DFT results

Q: What does r2SCAN+rVV10 give for Ce4B4I5 (C2/m)?
A: The maximum sphere-projected spin moment is 0.99 Bohr magnetons.

Task: estimate the r2SCAN+U result for Hg2Mn3O8 (No. 12).
Answer: energy above the ground-state hull 0.0 meV/atom, mass density 7.57 g cm⁻³ and ΔE_f with SOC -1.419 eV per atom

Task: estimate the r2SCAN result for Rb2H(BH4) (Imm2).
Answer: electron effective mass 1.30 m_0

Task: estimate the r2SCAN+rVV10 result for SrPdTe (No. 109).
Answer: hole effective mass in the ab plane 0.38 m_0 and m_h* (∥ c) 0.64 m_0

Task: estimate the r2SCAN+rVV10 result for Na3CdIn3Cl8 (No. 166).
Answer: electron effective mass 0.62 m_0

Q: What does r2SCAN+rVV10 shifted to the HSE06 gap give for Cs5H3I2 (No. 12)?
A: The energy at which direct absorption first reaches 1 per micrometre is 3.82 eV, the calculated optical absorption onset relative to E_g is 0.02 eV, the energy at which direct absorption first reaches 10 per micrometre is 4.48 eV, the α_dir(589 nm) is 0.00 per μm and the limiting efficiency of a 0.5-micrometre-thick solar cell based on the direct absorption spectrum is 0.2 %.

Q: What does r2SCAN give for YNi2GeP (I4mm)?
A: The DOS(E_F) is 0.42 per eV per atom.

Q: What does r2SCAN give for LaMg2Ir (No. 63)?
A: The formation energy is -0.50 eV per atom.

Q: What does r2SCAN give for Mg7Pd2Ga2 (No. 12)?
A: The interband imaginary permittivity ε″ at 0.5 eV is 81, the interband imaginary permittivity ε″ at 0.75 eV is 59, the interband imaginary permittivity ε″ at 1 eV is 43, the interband imaginary permittivity ε″ at 1.25 eV is 37, the interband imaginary permittivity ε″ at 1.5 eV is 37 and the interband imaginary permittivity ε″ at 2 eV is 23.

Q: What does r2SCAN+U give for FeTi3Sb2(PO4)6 (No. 146)?
A: The depth of the opposite-spin VBM below the overall VBM is 0.45 eV and the spin splitting between the conduction band edges is 0.05 eV.

Task: estimate the r2SCAN+rVV10 result for Cs2InI5 (No. 107).
Answer: NN In–I separation 2.74 angstrom and NN Cs–I separation 4.04 angstrom

Task: estimate the r2SCAN+rVV10 result for Ba2ZnHfSe5 (No. 36).
Answer: mean Bader charge on barium atoms 1.44 e, mean Bader charge on zinc atoms 0.78 e, mean Bader charge on hafnium atoms 2.12 e and mean Bader charge on selenium atoms -1.16 e

Q: What does r2SCAN+U give for RbV(SO4)2 (No. 148)?
A: The electron density-of-states effective mass is 4.7 m_0, the effective density of states at the conduction band edge at room temperature is 2.5e+20 cm^-3, the energy difference from the first conduction band to the next with the same spin is 2.00 eV, the spin splitting between the conduction band edges is 1.30 eV, the m_h* is 6.0 m_0 and the effective hole mass for density of states calculations is 8.9 m_0.

Task: estimate the r2SCAN result for Nb4Pt5Sn5 (No. 82).
Answer: number of electrons in occupied 5p states per Sn atom 2.8 and tin 5p band centre (filled states only, valence band top at zero) -2.68 eV

Q: What does r2SCAN give for Ti4MoGa3 (No. 139)?
A: The volume is 15.6 Å³/atom.

Q: What does r2SCAN+U give for Rb2LaPuO6 (Fm-3m)?
A: The NN Pu–O separation is 2.01 angstrom, the NN La–O separation is 2.40 angstrom and the NN Rb–O separation is 3.12 angstrom.

Q: What does r2SCAN give for LaMn2C2 (No. 70)?
A: The absolute value of eQV_zz/h at the manganese nucleus is 34.5 MHz, the highest nuclear quadrupole resonance frequency of manganese is 10.3 MHz, the EFG V_zz (C) is 1.37 ×10²¹ V/m² and the asymmetry parameter of the electric field gradient at C is 0.50.

Task: estimate the r2SCAN result for Y3PtCu3 (No. 44).
Answer: volume 20.8 Å³/atom

Q: What does r2SCAN give for ZnSe (zinc(II) selenide)?
A: The number of electrons in occupied 3d states per Zn atom is 10, the zinc 3d band centre (filled states only, valence band top at zero) is -6.40 eV, the number of electrons in occupied 4p states per Se atom is 5.2 and the selenium 4p band centre (filled states only, valence band top at zero) is -2.48 eV.

Q: What does r2SCAN give for La3RhIn5 (No. 189)?
A: The unscreened Drude plasma energy is 2.44 eV, the minimum unscreened ħω_p over polarizations is 1.75 eV, the position of the lowest plasmon resonance is 12.05 eV, the total solar absorptance of an opaque surface is 45 %, the daylight transmission at 10 nm thickness is 23 % and the spectral width of the hyperbolic regime is 0.00 eV.

Task: estimate the r2SCAN result for TcSeS (No. 216).
Answer: electron density-of-states effective mass 0.87 m_0, effective density of states at the conduction band edge at room temperature 2e+19 cm^-3, ΔE to next CB 0.39 eV, m_h* 0.53 m_0, effective hole mass for density of states calculations 1.1 m_0 and hole effective density of states (Nv) at room temperature 2.8e+19 cm^-3

Task: estimate the r2SCAN+U result for Mg2CrV3O8 (No. 148).
Answer: C11 289 GPa, C12 134 GPa, C13 119 GPa, C33 294 GPa, C44 61.3 GPa and C14 17.8 GPa

Q: What does r2SCAN give for Au2InAl (No. 11)?
A: The volume-normalized absorption cross section of a small nanosphere in water (400–700 nm) is 11 μm²/μm³ and the volume-normalized absorption cross section of a small nanosphere in water (700–1350 nm) is 2.6 μm²/μm³.

Task: estimate the r2SCAN+rVV10 result for HgF (I4/mmm).
Answer: average atomic basin volume of mercury from Bader analysis 22.9 Å3 and average atomic basin volume of fluorine from Bader analysis 12.6 Å3